Calculated properties

1. BiFe2O8Sb (Immm), uniaxial strain ∥ [100]: +2.4%, transverse dimensions constant: BLYP density of states within about 0.4 eV of the Fermi level 0.266 states/eV per atom, largest spin moment on one atom 3.835 μB
2. CsYSeTe (R3m): DFT-r2SCAN mean electron mass 0.53 electron masses
3. MAX-phase CGaTa2, uniaxial strain ∥ [1-100]: +2.4%, transverse dimensions constant: DFT (LDA) density of states within about 0.2 eV of the Fermi level 0.416 states/eV per atom
4. CSi3 (Pmmn): HSEsol volume 14.6 Å³ per atom